r²SCAN gives a substitutional Ca impurity at the Si site in orthorhombic Si₂CN₄ (silicon carbodiimide nitride) [Aea2, no. 41] (remark: this charge state isn't settled) a distance from the Ca atom to its nearest neighbour, N (charge -2) of 2.25 Å and a displacement of the Ca atom from the lattice site (charge -2) of 0.85 Å.
DD-RSH-CAM gives a substitutional Ca impurity at the Al site in monoclinic ordered Sc₀.₁₂₅Al₀.₈₇₅N [Cm, no. 8] (alloy with ordered site occupancy, 2a crystallographic site with 4 adjacent nitrogen atoms, 1.91 Å away on average) (remark: this charge state isn't settled) a distance from the Ca atom to its nearest neighbour, N (charge +3) of 2.15 Å, a displacement of the Ca atom from the lattice site (charge +3) of 0.36 Å, a distance from the Ca atom to its nearest neighbour, N (charge +1) of 2.16 Å, a displacement of the Ca atom from the lattice site (charge +1) of 0.10 Å, a distance from the Ca atom to its nearest neighbour, N (charge 0) of 2.17 Å and a displacement of the Ca atom from the lattice site (charge 0) of 0.09 Å.